Calculated properties

Task: estimate the Boltzmann equation in r²SCAN+rVV10 result for Cd₃Cs₂Te₄ (#132).
Answer: share of the lattice thermal conductivity that is tunnelling between modes in r2SCAN with dispersion forces at 300 K 14 %, ratio of the best direction's lattice thermal conductivity to the worst's at 300 K by the Boltzmann equation in r2SCAN 1.39, lattice thermal conductivity in its worst direction at 300 K by the Boltzmann equation in r2SCAN 0.54 W/(m K), mean width of the phonons, as a share of their frequency, in r2SCAN with dispersion forces at 300 K 3.7 % and mean lattice thermal conductivity at 300 K by the Boltzmann equation in r2SCAN 0.68 W/(m K)